First-principles data

Q: What does LDA on r2SCAN+rVV10 geometries give for a free-standing (110) film of 6 cation layers cut from tetragonal (P42/nmc) ZrO2 (indexed on a 3.6 × 3.6 × 5.2 Å cell, with 1 × (O added as a peroxide) on each face per 26 Å² cell) (remark: not checked against measurements; the bare film is only metastable; it may have no barrier to the lower form; only metastable)?
A: The E_ads per O bound as peroxide (vs. bare film + O2, negative if favorable) is -0.596 eV.

Q: What does one-shot HSE06 on r2SCAN+rVV10 orbitals and geometries give for a Pca2_1 Hf0.5Zr0.5O2 (001) slab in vacuum (3 cation layers) (polarization along c, alternating Hf and Zr planes, 1×2 supercell, 1 O²⁻ moved from the negative to the positive surface per 53 Å² cell) (remark: not checked against measurements; the bare film is only metastable; it may have no barrier to the lower form; only metastable)?
A: The formation energy per surface charge pair, referenced to the bare film (negative values are favorable) is -2.053 eV and the IE shift vs. bare film (from bulk Ev, avg. of both faces) is 0.62 eV.